With HSE06, we obtain for Cl substituting for C next to a C-on-Si antisite (ClC–CSi) in 4H-carborundum (on a hexagonal C lattice site and a quasi-cubic Si lattice site, total spin moment 1 μB in the 0 charge state and 0 μB in the -1 charge state) (remark: the same atoms are lower as another defect; depends on the cell's size; such values missed their lab check) a relaxation energy (charge 0, from the geometry of charge -1) of 0.55 eV, a Huang Rhys factor (charge 0, from the geometry of charge -1) of 8.9, an effective phonon energy (charge 0, along the 0/-1 configuration coordinate) of 57 meV, a relaxation energy (charge -1, from the geometry of charge 0) of 0.43 eV, a Huang Rhys factor (charge -1, from the geometry of charge 0) of 6.6 and an effective phonon energy (charge -1, along the 0/-1 configuration coordinate) of 59 meV.

Calculations on Hg substituting for Al (HgAl) in alpha-aluminium oxide (μ$_{tot}$(q = -1) = 0 μB, μ$_{tot}$(q = -2) = 1 μB) with DD-r2SCAN (remark: such values missed their lab check) yield a relaxation energy (charge -1, from the geometry of charge -2) of 1.47 eV, a Huang Rhys factor (charge -1, from the geometry of charge -2) of 28, an effective phonon energy (charge -1, along the -1/-2 configuration coordinate) of 45 meV, a relaxation energy (charge -2, from the geometry of charge -1) of 1.41 eV, a Huang Rhys factor (charge -2, from the geometry of charge -1) of 28 and an effective phonon energy (charge -2, along the -1/-2 configuration coordinate) of 42 meV.

Calculations on Mg substituting for Ga next to Li substituting for Ga (MgGa–LiGa) in gallium(III) nitride (spin magnetic moments of 1 and 2 μB in charge states 0 and -1, respectively, metastable in charge state -1) with HSE06 (remark: such values missed their lab check) yield a relaxation energy (charge 0, from the geometry of charge -1) of 1.02 eV, a Huang Rhys factor (charge 0, from the geometry of charge -1) of 37, an effective phonon energy (charge 0, along the 0/-1 configuration coordinate) of 25 meV, an effective phonon energy (charge -1, along the 0/-1 configuration coordinate) of 27 meV and an emission width at 0 K (hole capture at charge -1) of 0.43 eV.

With HSE06, we obtain for Sr on Hf's site next to a vacancy of O in monoclinic HfO2 [P21/c] (on the O site with 3 Hf neighbours at a mean 2.08 Å, net spin 1 μB at charge -1 and 0 μB at charge -2) (remark: such values missed their lab check) a relaxation energy (charge -1, from the geometry of charge -2) of 1.01 eV, a Huang Rhys factor (charge -1, from the geometry of charge -2) of 30, an effective phonon energy (charge -1, along the -1/-2 configuration coordinate) of 27 meV, a relaxation energy (charge -2, from the geometry of charge -1) of 0.93 eV, a Huang Rhys factor (charge -2, from the geometry of charge -1) of 29 and an effective phonon energy (charge -2, along the -1/-2 configuration coordinate) of 25 meV.

Calculations on a B interstitial defect ($\mathrm{B_{i}}$) in alpha-quartz silicon dioxide [#154] (μ$_{tot}$(q = +3) = 0 μB, μ$_{tot}$(q = +2) = 1 μB) with HISS (remark: one charge is never the lowest (negative U); an unsure charge correction; from an extrapolated curve; such values missed their lab check) yield a relaxation energy (charge +2, from the geometry of charge +3) of 3.68 eV.

With DD-r2SCAN, we obtain for a F interstitial defect next to substitutional Zn ($\mathrm{F_{i}}$–$\mathrm{Zn_{Si}}$) in elemental silicon (μ$_{tot}$(q = 0) = 1 μB, μ$_{tot}$(q = -1) = 0 μB) (remark: such values missed their lab check) a relaxation energy (charge 0, from the geometry of charge -1) of 0.14 eV, a Huang Rhys factor (charge 0, from the geometry of charge -1) of 6.7, an effective phonon energy (charge 0, along the 0/-1 configuration coordinate) of 21 meV, a relaxation energy (charge -1, from the geometry of charge 0) of 0.18 eV, a Huang Rhys factor (charge -1, from the geometry of charge 0) of 7.1 and an effective phonon energy (charge -1, along the 0/-1 configuration coordinate) of 25 meV.

With DD-r2SCAN, we obtain for a H interstitial defect next to Ti substituting for Al ($\mathrm{H_{i}}$–$\mathrm{Ti_{Al}}$) in aluminium nitride (spin magnetic moments of 0 and 1 μB in charge states +2 and +1, respectively, metastable in charge state +1) (remark: one charge is never the lowest (negative U); the pair isn't bound at some charges; such values missed their lab check) a relaxation energy (charge +2, from the geometry of charge +1) of 0.92 eV, a Huang Rhys factor (charge +2, from the geometry of charge +1) of 12, an effective phonon energy (charge +2, along the +2/+1 configuration coordinate) of 71 meV, a relaxation energy (charge +1, from the geometry of charge +2) of 0.92 eV, a Huang Rhys factor (charge +1, from the geometry of charge +2) of 13 and an effective phonon energy (charge +1, along the +2/+1 configuration coordinate) of 66 meV.

With DD-r2SCAN, we obtain for As on Ga's site in beta-Ga2O3 [C2/m] (on the Ga site with 4 O neighbours at a mean 1.84 Å, net spin 0 μB at charge +2 and 1 μB at charge +1) (remark: one charge is never the lowest (negative U); from an extrapolated curve; such values missed their lab check) a relaxation energy (charge +1, from the geometry of charge +2) of 2.17 eV and a Huang Rhys factor (charge +1, from the geometry of charge +2) of 45.

Calculations on a H interstitial defect next to substitutional Al ($\mathrm{H_{i}}$–$\mathrm{Al_{C}}$) in cubic diamond (carbon) (μ$_{tot}$(q = 0) = 0 μB, μ$_{tot}$(q = -1) = 1 μB) with HISS (remark: the pair isn't bound at some charges; such values missed their lab check) yield a relaxation energy (charge 0, from the geometry of charge -1) of 1.92 eV.

With HISS, we obtain for a H interstitial defect next to Ta substituting for Hf ($\mathrm{H_{i}}$–$\mathrm{Ta_{Hf}}$) in hafnium zirconate [#7] (μ$_{tot}$(q = -2) = 0 μB, μ$_{tot}$(q = -3) = 1 μB) (remark: such values missed their lab check) a relaxation energy (charge -2, from the geometry of charge -3) of 0.87 eV, a Huang Rhys factor (charge -2, from the geometry of charge -3) of 23, an effective phonon energy (charge -2, along the -2/-3 configuration coordinate) of 29 meV, a relaxation energy (charge -3, from the geometry of charge -2) of 0.80 eV, a Huang Rhys factor (charge -3, from the geometry of charge -2) of 21 and an effective phonon energy (charge -3, along the -2/-3 configuration coordinate) of 29 meV.

With r2SCAN, we obtain for Si substituting for Y (SiY) in C-type yttrium(III) oxide (Y site surrounded by 6 O atoms averaging 2.28 Å away, m$_{tot}$(q = 0) = 1 μB, m$_{tot}$(q = -1) = 0 μB, q = 0 not in its ground-state configuration) (remark: it has rearranged away from the named sites; one charge is never the lowest (negative U); such values missed their lab check) a relaxation energy (charge 0, from the geometry of charge -1) of 1.38 eV, a Huang Rhys factor (charge 0, from the geometry of charge -1) of 32, an effective phonon energy (charge 0, along the 0/-1 configuration coordinate) of 39 meV, a relaxation energy (charge -1, from the geometry of charge 0) of 1.38 eV, a Huang Rhys factor (charge -1, from the geometry of charge 0) of 29 and an effective phonon energy (charge -1, along the 0/-1 configuration coordinate) of 43 meV.

With r2SCAN, we obtain for Os on Ti's site in tetragonal SrTiO3 [I4/mcm] (net spin 0 μB at charge +4 and 1 μB at charge +3) (remark: depends on the cell's size; may include a distortion of the host itself; such values missed their lab check) a relaxation energy (charge +4, from the geometry of charge +3) of 0.62 eV, a Huang Rhys factor (charge +4, from the geometry of charge +3) of 13, an effective phonon energy (charge +4, along the +4/+3 configuration coordinate) of 33 meV, a relaxation energy (charge +3, from the geometry of charge +4) of 0.65 eV, a Huang Rhys factor (charge +3, from the geometry of charge +4) of 13 and an effective phonon energy (charge +3, along the +4/+3 configuration coordinate) of 35 meV.

Calculations on Pd on Al's site in In3AlAs4 [P-43m] (an ordered alloy) with HSE06 (remark: unreliable, as a larger cell changes the relaxation energy greatly) yield a relaxation energy (hole capture at charge -1) of 0.15 eV and a mean phonon energy (hole capture at charge -1) of 15 meV.

With r2SCAN, we obtain for Ag on Ge's site in rutile GeO2 [P42/mnm] (net spin 0 μB at charge +1 and 1 μB at charge 0, in a metastable form at charge +1) (remark: such values missed their lab check) a relaxation energy (charge +1, from the geometry of charge 0) of 0.70 eV, a Huang Rhys factor (charge +1, from the geometry of charge 0) of 10, an effective phonon energy (charge +1, along the +1/0 configuration coordinate) of 59 meV, a relaxation energy (charge 0, from the geometry of charge +1) of 0.80 eV, a Huang Rhys factor (charge 0, from the geometry of charge +1) of 11 and an effective phonon energy (charge 0, along the +1/0 configuration coordinate) of 63 meV.

Calculations on Bi on Ga's site in zinc-blende GaAs [F-43m] with r2SCAN with HSE06 band edges (remark: unreliable, as a larger cell changes the relaxation energy greatly) yield a relaxation energy (hole capture at charge 0) of 0.32 eV.

Calculations on Nb on Zr's site in monoclinic ZrO2 [P21/c] (net spin 0 μB at charge +1 and 1 μB at charge 0) with DD-r2SCAN (remark: such values missed their lab check) yield a relaxation energy (charge +1, from the geometry of charge 0) of 0.93 eV, a Huang Rhys factor (charge +1, from the geometry of charge 0) of 14, an effective phonon energy (charge +1, along the +1/0 configuration coordinate) of 61 meV, a relaxation energy (charge 0, from the geometry of charge +1) of 0.94 eV, a Huang Rhys factor (charge 0, from the geometry of charge +1) of 14 and an effective phonon energy (charge 0, along the +1/0 configuration coordinate) of 59 meV.